Computed values

amorphous In-Ga-Zn-O (In:Ga:Zn = 1:4:1), O atom (bonded to 2 In and 1 Ga at 1.83 to 2.14 Å), quenched structure 7, no defects | LAK on r2SCAN geometries (remark: such values missed their lab check; a learned potential made the glass) | ¹⁷O quadrupolar coupling constant C_Q 5.05 MHz
reaction Al(CH3)(Cp)* → Al(Cp)* + CH3* on Al-terminated Ni2Al3(10-11) | rev-vdW-DF2 (remark: the barrier may be too low, as DFT didn't follow the whole path) | Al-C bond length in the transition state (breaking bond) 2.59 angstrom | ν$_{imag}$ of the transition state (magnitude, slab frozen) 58 cm-1 | net Bader charge on the adsorbate in the activated complex -0.78 e | ΔE$_{ZPE}$‡ for the forward reaction 0.04 eV
CW in P-6m2, hexagonal, vacancy-mediated migration of calcium, W-substitutional, in a pair with V_W, rich limits at Δμ$_{i}$ = 0 or zero vacancy formation energy, whichever is reached first, without other compounds | RPBE on r2SCAN geometries (remark: the same calculation in r2SCAN missed its lab check; may not be converged with the cell's size; diffusion in real samples may be far faster) | activation energy for diffusion including vacancy formation in the tungsten-rich limit 8.85 eV | activation energy for diffusion including vacancy formation in the carbon-rich limit 8.44 eV
reaction HfCpNCl* → HfNCl* + (Cp)* on Hf/N-terminated HfN(100) | RPBE//rev-vdW-DF2 (remark: this method puts whole depositions too far uphill) | energy of reaction with all species adsorbed separately 0.69 eV
Ge (Fd-3m) with Cd on 1.56% of the Ge sites (6.8×10²⁰ cm⁻³), periodic array of neutral dopants, at the undoped r2SCAN lattice, no spin-orbit coupling, conduction band edge taken at L | HSE06 on r2SCAN geometries (remark: not checked against measurements) | energy shift upon doping of the lowest component of the split valence band maximum -0.658 eV | spectral weight carried by the lowest component of the split valence band maximum 19 % | shift caused by doping in the second lowest of the levels split from the top of the valence band 0.326 eV | weight of the second-lowest split VBM level in the spectral function 79 %
monoclinic O$_{2}$Zr in P2$_{1}$/c, monoclinic, tantalum-nitrogen pair ($\mathrm{Ta_{Zr}}$–$\mathrm{N_{O}}$), charge -1, spin 1/2, on the O site with 4 Zr at a mean 2.21 Å, about C1 symmetry, nucleus: Zr with 7 O at 2.05 to 2.29 Å, 3.48 Å from the atom with the most spin | HSE06 | spin density integrated over the atom's Voronoi cell 0.008 electrons | N$_{s}$↑ − N$_{s}$↓ in the atom's PAW sphere 0.002 electrons | d contribution to the site's PAW-sphere spin magnetisation 0.006 electrons
hydroxylated α-cristobalite SiO$_{2}$(101) (4.9 OH/nm², single silanols), etch step (*O)2TiF2 + HF(g) → (*O)TiF3 + *OH (HF breaking the Ti-O back bond; once the site has reacted with 1 HF; Ti in place of the reacting Si atom; the site also has a dative bond to *OH), supercell cross-section 1.63 nm² | RPBE//r2SCAN+rVV10 (remark: r2SCAN+rVV10 missed its lab check on barriers) | E$_{a}$,rev 0.44 eV
HfSiO4 in I41/amd, B on Si's site next to P on Si's site, charge 0, atom: P with 4 O at 1.54 Å, part of the defect | r2SCAN ΔSCF (remark: such values missed their lab check, which had only other elements) | P 2p XPS chemical shift vs. P on the Si site (q = +1) -0.27 eV | initial-state contribution to the P 2p core-level shift relative to substitutional P on the Si site in charge state +1 -0.27 eV | final-state relaxation contribution to the P 2p BE shift (reference: P on the Si sublattice at charge +1) 0.00 eV
elementary step CH$_{3}$CH$_{2}$OH* → CH$_{3}$CH$_{2}$O* + H* on PF$_{3}$-covered Mo(110) with 3.6 preadsorbed PF$_{3}$ per nm², cell cross-section 1.12 nm^2 | harmonic transition-state theory on optB88-vdW//rev-vdW-DF2 (remark: the same calculation in rev-vdW-DF2 missed its lab check on clean surfaces' barriers) | 200 °C forward rate constant, log10(k/s⁻¹) 11.0 | 300 °C forward rate constant, log10(k/s⁻¹) 11.4 | 400 °C forward rate constant, log10(k/s⁻¹) 11.7 | common logarithm of the rate constant of the back reaction in s⁻¹ per site, at 300 °C and unit coverages -0.9
amorphous gallium zinc oxide with an atomic Ga:Zn ratio of 1:2, O atom (of a hydroxyl; neighbours Zn at 1.99 Å (which has 4 O), Zn at 2.01 Å (4 O), Zn at 2.03 Å (5 O); H at 0.985 Å; 0.99 Å from the defect) at interstitial H (charge +1; as a hydroxyl; nearest metals Zn at 2.4 Å, Zn at 2.4 Å, Zn at 2.4 Å, Ga at 2.6 Å and Zn at 2.8 Å) | r²SCAN (remark: such values missed their lab check; a learned potential made the glass; includes a lasting rearrangement of the glass) | ¹⁷O quadrupolar coupling constant C_Q -5.17 MHz | quadrupolar asymmetry parameter η$_{Q}$ 0.29
H-transfer step AlH$_{3}$(N(CH$_{3}$)$_{3}$)* → AlH$_{2}$(N(CH$_{3}$)$_{3}$)* + H* on Rh(111) carrying 11.9 preadsorbed Al per nm², cell cross-section 1.01 nm^2 | harmonic transition-state theory on rev-vdW-DF2 (remark: this method missed its lab check on clean surfaces' barriers; the barrier may be too high, as the path starts above the reactants' lowest state; the surface itself rearranges; the layer rearranges into a higher form than its reference, and a lower one may exist; the search may have missed a lower arrangement of the layer; may be too fast, as any rise to the separated fragments isn't counted) | 200 °C forward rate constant, log10(k/s⁻¹) 6.6 | 300 °C forward rate constant, log10(k/s⁻¹) 7.7 | 400 °C forward rate constant, log10(k/s⁻¹) 8.5 | log10 γ at 300 °C, γ = reaction probability per gas-surface collision 0.0
sinoite (N$_{2}$OSi$_{2}$), titanium dopant on a silicon site ($\mathrm{Ti_{Si}}$), total magnetic moment 2 μB for q = -2 and 1 μB for q = -3, metastable configuration at q = -2 | HSE06 (remark: one charge is never the lowest (negative U); such values missed their lab check) | structural relaxation energy of the q = -2 state from the atomic positions of the q = -3 state 1.09 eV | Huang–Rhys factor on the q = -2 potential energy surface, starting from the q = -3 structure 19 | effective phonon frequency ħΩ for charge state -2 in the -2/-3 configuration coordinate diagram 50 meV | structural relaxation energy of the q = -3 state from the atomic positions of the q = -2 state 1.25 eV | Huang–Rhys factor on the q = -3 potential energy surface, starting from the q = -2 structure 19 | effective phonon frequency ħΩ for charge state -3 in the -2/-3 configuration coordinate diagram 58 meV
rock-salt BaO with 1 Ca for Ba in 16 formula units, stress-free, space group R3m | PBEsol (remark: not checked against measurements) | frequency of the lowest optical mode at Γ in the 32-atom cell without LO-TO splitting 38 cm-1 | Gamma-point frequency of the top optical branch (32-atom cell, nonanalytic term omitted) 368 cm-1
the aqueous equilibrium [As(C2H3O2)(OH)2] ⇌ [AsO(C2H3O2)(OH)]⁻ + H⁺, ligand, in any protonation state: acetate | ωB97M-V/C-PCM//B3LYP-D4 with no outer waters and a literature proton hydration energy (remark: the same calculation in ωB97M-V/SMD missed its lab check) | pKa (25 °C) 10.2
I/ZrN(100) with 4.8 I atoms nm⁻² adsorbed on the originally clean surface, reaction 1/2 I2(g) → I(surface), 0.84 nm^2 surface supercell | rev-vdW-DF2//r2SCAN+rVV10 (remark: not checked against measurements) | integral reaction energy at this coverage, averaged from zero coverage -2.17 eV | incremental reaction energy, averaged from 2.4 per nm² up to this coverage -2.00 eV
cubic O$_{3}$Y$_{2}$ in Ia-3, cubic, vacancy-germanium pair ($\mathrm{V_{Y}}$–$\mathrm{Ge_{Y}}$), charge -1, spin 1/2, on the Y site with 6 O at a mean 2.28 Å and the Y site with 6 O at a mean 2.28 Å, about C1 symmetry, nucleus: Ge with 4 O at 1.76 to 1.81 Å, part of the defect, 2.85 Å from the atom with the most spin | DD-PBE0 on HSE06 geometries (remark: this charge is never the stable one; the isotropic part lacks core polarization) | ⁷³Ge Fermi contact hyperfine interaction 1.73 MHz | ⁷³Ge anisotropic hf coupling A$_{aniso}$ (A∥ = A$_{iso}$ + 2A_aniso) 0.07 MHz
Fe adatom on Ti(0001) | r2SCAN+rVV10 (remark: this method missed its lab check on barriers; functionals disagree on its spin) | hopping diffusion barrier E$_{hop}$ along the lowest-barrier direction 0.095 eV
reaction CH$_{3}$CH(CH$_{3}$)OH* → CH$_{3}$CH(CH$_{3}$)O* + H* on Ru(0001) precovered with 1.3 COD per nm², 1.59 nm² cell, cod: 1,5-cyclooctadiene | rev-vdW-DF2 | O-H bond length in the transition state (breaking bond) 1.41 angstrom | ν$_{imag}$ of the transition state (magnitude, slab frozen) 1163 cm-1 | net Bader charge on the adsorbate in the activated complex -0.40 e | ΔE$_{ZPE}$‡ for the forward reaction -0.23 eV
amorphous In-Ga-Zn-O (In:Ga:Zn = 4:1:1), O atom (bonded to 2 In, 1 Ga and 1 Zn; 3.42 Å from the defect) at interstitial H (charge -1; as a hydroxyl; nearest metals Zn at 2.4 Å, In at 2.5 Å, Zn at 2.7 Å, In at 2.8 Å and In at 3.0 Å) | r²SCAN (remark: not checked against measurements; a learned potential made the glass; it may ionize in a larger cell; metals trap two of the electrons, and in HSE06 such forms are almost never as stable as charge +1; without the cell's charged background, about 0.2 eV higher per unit of positive charge; with the core hole its sign may differ) | initial-state O 1s core-level binding energy shift relative to the O average in the defect-free film 0.02 eV | initial-state contribution to the O 1s binding energy shift, referenced to the same atom with no defect present -0.14 eV
CNTi$_{2}$ in I4$_{1}$/amd, tetragonal, tin dopant on a titanium site ($\mathrm{Sn_{Ti}}$), alloy with an ordered atomic arrangement | PBEsol on r2SCAN geometries (remark: not checked against measurements) | defect formation energy of dissolved Sn, chemical potentials fixed by bulk Sn and bulk Ti 6.49 eV
a shorted capacitor of monoclinic (P21/c) Hf0.5Zr0.5O2 (001) between Ta-ended TaN(111) electrodes, 8 cation planes thick, ordered alloy, clamped to the polar phase's lattice, twofold axis a along the polar phase's long axis, rock-salt TaN strained to fit the film, abrupt single-domain model | PBEsol on r2SCAN+rVV10 geometries (remark: not checked against measurements; a band edge may be pinned at the Fermi level; an electrode reconstructed in the reference capacitor) | interface and electrostatic-field part of the energy difference from the polar capacitor 0.08 J/m²
elementary step Si$_{3}$H$_{8}$* → SiH$_{3}$SiHSiH$_{3}$* + H* on NiSi(111) (Ni/Si termination) precovered with 1.9 ethylcyclopentadienyl (EtCp) per nm², cell cross-section 1.54 nm^2 | RPBE//rev-vdW-DF2 (remark: the reactant is unbound in this method, so this means little) | activation energy (E$_{a}$) relative to the adsorbed reactant state 0.09 eV
hydroxylated monoclinic HfO$_{2}$(-111) surface (2.3 terminal OH/nm², 2.3 bridging OH/nm²), Mo atom (bonded to 4 N, and to 2 O of the surface) of intact adsorbed Mo(NtBu)2(NMe2)2, θ = 0.57 nm⁻² | r2SCAN ΔSCF on r2SCAN+rVV10 geometries (remark: its lab check passed, but had no case like this; its calibration, in a metal, may not carry over; less sure for a transition metal in a compound) | E$_{B}$(Mo 3d5/2) (adsorbate-free surface E$_{vac}$ = 0, calibrated to one experimental line) 235.37 eV
aqueous [Ru(HO2)2(H2O)4]²⁺, octahedral, triplet, ligand bound by 2 O, protonated at O ×2; ligand, in any protonation state: peroxide | ωB97M-V/SMD//B3LYP-D4 with no outer waters (remark: a ligand is largely a radical, so the oxidation state is only formal) | minimum ligand O–Ru bond order (Wiberg) 0.82 | highest Wiberg bond order from Ru to the ligand's O 0.83 | Ru–O$_{w}$ Wiberg bond index (min) 0.29 | largest Ru–O(water) Wiberg bond index 0.36
gaseous Ga(C5Me5)Me, name: methyl(pentamethylcyclopentadienyl)gallium | binary-encounter-Bethe (BEB) theory on G0W0 levels//ωB97X-D3(BJ) (remark: not checked against measurements) | total electron-impact ionization cross section at 8 eV 0.483 Å² | total electron-impact ionization cross section at 10 eV 1.78 Å² | total electron-impact ionization cross section at 12 eV 3.21 Å² | total electron-impact ionization cross section at 15 eV 6.66 Å² | total electron-impact ionization cross section at 20 eV 14.3 Å² | total electron-impact ionization cross section at 30 eV 24.9 Å²
gaseous GaF3(OMe2), name: (dimethyl ether)trifluorogallium | G0W0@ωB97X-D3(BJ)//ωB97X-D3(BJ) (remark: not checked against measurements) | binding energy of occupied level 14, counted from the highest, with levels of like energy grouped 35.1 eV | binding energy of occupied level 15, counted from the highest, with levels of like energy grouped 35.3 eV
clean, distorted cubic TaN(100) surface, C atom (bonded to 2 C and 2 Co) of intact adsorbed dicobalt hexacarbonyl tert-butylacetylene, θ = 0.65 nm⁻² | r2SCAN+rVV10 (remark: the thin slab distorts; the surface is metastable, as it has a lower form; a lower magnetic state wasn't used; partly dissociated, with a bond stretched by over 18%) | length of the shortest carbon–carbon bond 1.32 angstrom | longest C–C bond length 1.51 angstrom | C–Co bond length 2.06 angstrom | vertical position with respect to the top non-H surface atom prior to adsorption 3.8 angstrom
wurtzite AlN in P6$_{3}$mc, hexagonal, aluminum self-interstitial ($\mathrm{Al_{i}}$), total magnetic moment 0 μB for q = +3 and 1 μB for q = +2, metastable configuration at q = +2 | r²SCAN (remark: one charge is never the lowest (negative U); such values missed their lab check) | structural relaxation energy of the q = +3 state from the atomic positions of the q = +2 state 1.66 eV
Co_Al at the Σ3 (111)[1-10] STGB in CsCl-type IrAl, lowest-energy site, one solute atom per 0.62 nm² | r²SCAN | r$_{min}$(Co–Ir) measured from the solute 2.75 angstrom | r$_{min}$(Co–Al) measured from the solute 3.09 angstrom | q$_{Bader}$ of the Co solute 0.57 e | on-site moment of the Co solute by Hirshfeld population analysis 2.12 μ_B | Co solute Voronoi volume 17.2 Å^3
reaction Ru(tmm)(CO)3(g) + AlH(CH3)2(g) → RuAl(s) + 2 CH3CCH(g) + 3 CO(g) + 5/2 H2(g), tmm: trimethylenemethane | optB88-vdW//rev-vdW-DF2 (remark: this method missed its lab check, putting depositions too far uphill) | reaction energy (electronic) 4.59 eV | Gibbs reaction energy at 200 °C, all gases at 1 bar each 0.51 eV | Gibbs reaction energy at 300 °C, all gases at 1 bar each -0.22 eV | Gibbs reaction energy at 400 °C, all gases at 1 bar each -0.95 eV
Al(acac)Cl2(a) → AlCl2(a) + acac(a) on Al-terminated NiAl(100), acac: acetylacetonate | harmonic transition-state theory on optB88-vdW//rev-vdW-DF2 (remark: the same calculation in rev-vdW-DF2 missed its lab check on barriers; DFT didn't follow the whole path) | common logarithm of the rate constant of the back reaction in s⁻¹ per site, at 300 °C and unit coverages 9.1 | log10 γ at 300 °C, γ = reaction probability per gas-surface collision 0.0
amorphous gallium zinc oxide with an atomic Ga:Zn ratio of 1:5, O atom (bonded to 1 Ga and 3 Zn; to 3 Zn without the defect; 3.88 Å from the defect) at interstitial H (charge -1; as a hydroxyl; nearest metals Zn at 2.3 Å, Zn at 2.4 Å, Zn at 2.5 Å, Ga at 2.5 Å and Zn at 2.7 Å) | LAK on r2SCAN geometries (remark: such values missed their lab check; a learned potential made the glass; metals trap two of the electrons, and in HSE06 such forms are almost never as stable as charge +1; includes a lasting rearrangement of the glass) | ¹⁷O quadrupolar coupling constant C_Q -1.91 MHz